DFT results

Q: What does r2SCAN give for TaWMoRe (F-43m)?
A: The density is 16.86 g/cm³, the energy above competing phases is 142 meV/atom, the cohesive energy is 7.39 eV/atom and the states at Fermi level is 0.63 per eV per atom.

Q: What does r2SCAN give for Sr4CuFe3O12 (Im-3m)?
A: The density is 5.75 g/cm³, the energy above competing phases is 12 meV/atom, the cohesive energy is 5.07 eV/atom and the states at Fermi level is 0.20 per eV per atom.

Task: estimate the r2SCAN result for cubic Hf4Pt4InSn3 (P-43m).
Answer: density 12.72 g/cm³, energy above competing phases 11 meV/atom, cohesive energy 6.05 eV/atom and states at Fermi level 0.51 per eV per atom

Q: What does r2SCAN give for orthorhombic ordered Mg0.5Hg0.5As2 (F222)?
A: The density is 5.79 g/cm³, the energy above competing phases is 71 meV/atom and the cohesive energy is 2.46 eV/atom.

Q: What does r2SCAN give for cubic Ba2BiZnO6 (Fm-3m)?
A: The density is 7.46 g/cm³, the energy above competing phases is 68 meV/atom, the cohesive energy is 4.36 eV/atom and the states at Fermi level is 0.53 per eV per atom.

Q: What does r2SCAN+U give for tetragonal KMoO(PO4)Cl (P4/nmm)?
A: The density is 3.05 g/cm³ and the energy above competing phases is -5 meV/atom.

Task: estimate the r2SCAN+rVV10 result for MgSc2Te4 (R-3m).
Answer: density 5.12 g/cm³, energy above competing phases 55 meV/atom and cohesive energy 4.16 eV/atom

Task: estimate the r2SCAN result for NaLi2Mg2Hf4B10 (P3m1).
Answer: density 6.26 g/cm³, cohesive energy 5.71 eV/atom and states at Fermi level 0.155 per eV per atom

Task: estimate the r2SCAN result for orthorhombic La2NiSi (Pmmn).
Answer: density 6.28 g/cm³, energy above competing phases -14 meV/atom, cohesive energy 4.91 eV/atom and states at Fermi level 0.54 per eV per atom

Task: estimate the HSE06 result for orthorhombic Co8(TeO4)(SO4)7 (Cmm2).
Answer: density 3.97 g/cm³ and energy above competing phases 35 meV/atom

Task: estimate the r2SCAN result for cubic NbNi6As (Pm-3m).
Answer: density 9.25 g/cm³, energy above competing phases 89 meV/atom, cohesive energy 4.80 eV/atom and states at Fermi level 0.83 per eV per atom

Q: What does r2SCAN give for orthorhombic LiBiO3 (Pccn)?
A: The density is 7.46 g/cm³, the energy above competing phases is -6 meV/atom and the cohesive energy is 3.82 eV/atom.

Task: estimate the r2SCAN result for hexagonal ordered Hf0.5Zr0.5N (P6_3/mmc).
Answer: density 10.40 g/cm³, energy above competing phases -34 meV/atom, cohesive energy 7.38 eV/atom and states at Fermi level 0.06 per eV per atom

Q: What does r2SCAN give for orthorhombic Ca5As2O2 (Ima2)?
A: The density is 3.19 g/cm³ and the cohesive energy is 4.60 eV/atom.

Task: estimate the r2SCAN+rVV10 result for Li4Hg16Cd13Mn2Se32 (Cmm2).
Answer: density 6.59 g/cm³, energy above competing phases 54 meV/atom, cohesive energy 2.45 eV/atom and states at Fermi level 0.08 per eV per atom

Q: What does PBEsol give for La2CoCu2 (Cmcm)?
A: The density is 7.60 g/cm³, the energy above competing phases is 48 meV/atom and the states at Fermi level is 0.66 per eV per atom.